crystal & symmetry & system & theory & remark & result \\
\hline
Ti$_4$AlSiN$_2$ & P$\bar{6}$m2 & neutral Al vacancy defect, 32-atom simulation cell & PBEsol & - & near-Fermi-level density of states (DOS, window half-width ≈ 0.4 eV) 0.552 states/eV per atom \\
Y$_8$GaAl$_2$ & P$\bar{1}$ & neutral Y vacancy defect (next to 3 Al, 1 Ga and 7 Y), 33-atom cell, μ$_i$ = μ$_i$(pure element) & mBEEF & doubtful: it includes the strain energy of another functional's geometry & defect formation enthalpy ΔH$_f$ 1.06 eV \\
Ca$_2$Pd$_2$In$_3$ & C2/m & (1 1 0) face, t$_{film}$ = 8.0 Å & PBEsol & doubtful & near-Fermi-level density of states (DOS, window half-width ≈ 0.2 eV) 0.509 states/eV per atom \\
RbMgAgTe$_2$ & I$\bar{4}$m2 & (1 0 0) face, t$_{film}$ = 6.7 Å & PBEsol & - & E$_{vac}$ − E$_{VBM}$ 3.65 eV \\
MgTl2SiTe4 & I-42m & (100) surface, 8.3 Å film & HSE06 & - & mean nearest-neighbour (NN) spacing 2.786 angstrom; film thickness t from the outermost nuclear positions 7.158 angstrom; smallest interatomic separation 2.503 angstrom \\
VRh$_6$Al & P4/mmm & Cu incorporated on the Rh sublattice (site 2 of 2), substitution level 1/24 & r2SCAN & - & near-Fermi-level density of states (DOS, window half-width ≈ 0.4 eV) 0.770 states/eV per atom \\
La6RuNi4Al3Sn & P-6m2 & neutral Ru-on-Ni antisite (12-fold site), 30-atom cell, from the pure elements & PET-OMat-S (machine-learned potential) & - & defect formation enthalpy ΔH$_f$ 0.51 eV \\
AuCu$_2$Sn$_4$ & - & film with its surfaces parallel to the (0001) planes, thickness t ≈ 9 Å (ordered-cell indices), Pb substitution at the outermost Sn sites & r2SCAN & - & calculated electronic band gap 0.00 eV \\
CsRbAg$_2$ZrTe$_4$ & P2 & neutral Ag antisite on the Zr site, 36-atom simulation cell & r2SCAN & - & net spin magnetisation per cell 2.996 μ_B; highest spin moment of any atom 0.355 μ_B \\
Sc$_4$Ir$_2$PdZn & R$\bar{3}$m & Ga incorporated on the Zn sublattice, substitution level 1/4 & r2SCAN & - & near-Fermi-level density of states (DOS, window half-width ≈ 0.4 eV) 0.508 states/eV per atom \\
rhombohedral moly disulfide & - & I incorporated on the S sublattice (site 2 of 2), substitution level 1/32 & HSE06+D3(BJ) & doubtful: it includes the strain energy of another functional's geometry & substitutional energy 2.39 eV \\
Pt$_2$CuAl & I4/mmm & - & MACE-MPA-0 (machine-learned potential) & - & lowest zone-center optical phonon frequency (negative if imaginary) 89.91 cm-1 \\
Mn2Zr2CGe2 & I4/mmm & (100) surface, 3.8 Å film & r2SCAN & - & mean nearest-neighbour (NN) spacing 2.297 angstrom; film thickness t from the outermost nuclear positions 2.850 angstrom; smallest interatomic separation 2.000 angstrom \\
BeCdO$_2$ & I$\bar{4}$2d & (1 1 0) face, t$_{film}$ = 6.5 Å & r2SCAN+rVV10 & - & E$_{vac}$ − E$_{CBM}$ 3.84 eV \\
titanium(III) nitride & - & La incorporated on the Ti sublattice, substitution level 1/27 & PBEsol & - & near-Fermi-level density of states (DOS, window half-width ≈ 0.4 eV) 0.392 states/eV per atom \\
WMo$_2$O$_6$ & P4$_2$/mnm & (1 0 0) face, t$_{film}$ = 4.9 Å & HSE06 & - & WF 4.82 eV \\